First-principles data

Crystal & Space group & Method & Hole mass (in the ab plane) [m_e] & Hole mass (along c) [m_e] \\
\hline
GaSiSe & R-3m & r²SCAN+rVV10 & 1.2 & 0.12 \\